Computed values

Compound & Space group & System & Theory & Remark & Result \\
\hline
HfZr₃S₈ & R-3m & - & vdW-DF3-opt1 & doubtful: it includes the strain energy of another functional's geometry & alloy formation enthalpy from the R-3m parent compounds HfS₂ and ZrS₂ 0.458 meV/atom \\
Zr4GaSnN2 & P-6m2 & neutral Zr-on-Ga antisite, 32-atom cell, from the pure elements & DFT (r2SCAN) & doubtful & defect formation enthalpy ΔHf 1.55 eV \\
Au₄GaSnSb₂ (100) surface & I4/mmm & t_film = 11.2 Å & DFT (LDA) & - & DOS near EF (about ±0.2 eV) 0.451 states/eV per atom \\
PdNi₅Se₈ & I-4m2 & neutral vacant Se site (next to 4 Ni), 28-atom supercell, elemental reference states & DFT-PBEsol & - & defect formation enthalpy ΔHf 1.84 eV \\
HfMoGe & Pnma & - & r2SCAN+SOC & - & DOS near EF (about ±0.4 eV) 0.411 states/eV per atom \\
NiAgAl₂ (110) surface & P4/mmm & t_film = 6.1 Å & DFT (LDA) & doubtful: it includes the strain energy of another functional's geometry & surface energy γ 1.47 J/m² \\
Ge₂Bi₂S₅ & P-3m1 & - & rVV10 & without LO-TO splitting & highest phonon wavenumber at q = 0 (without LO–TO splitting) 261 cm-1 \\
La₂Ni₂Ga & Cmmm & neutral antisite Ni on the Ga sublattice, 30-atom supercell, elemental reference states & r2SCAN+rVV10 & - & defect formation enthalpy ΔHf 1.35 eV \\
LaRu₂Sb₂ & Fmmm & - & DFT (r2SCAN) & - & DOS near EF (about ±0.4 eV) 0.479 states/eV per atom \\
FeCoTe₄ & P2/m & 2D slab, 2-layer slab & rVV10 & - & DOS near EF (about ±0.2 eV) 0.805 states/eV per atom; spin polarization P close to the Fermi level -40.17 %; highest spin moment of any atom 1.611 μB \\
Pd4Al & P213 & Ni substituting for Pd (site 1 of 2), 6.25% Ni & DFT-PBEsol & - & DOS near EF (about ±0.4 eV) 0.748 states/eV per atom \\
Zn₂VO₄ & Imma & Cu substituting for Zn (6-fold site), 1/8 substitution & DFT (r2SCAN) & doubtful & total spin moment ms of the cell 3 μB; highest spin moment of any atom 0.862 μB \\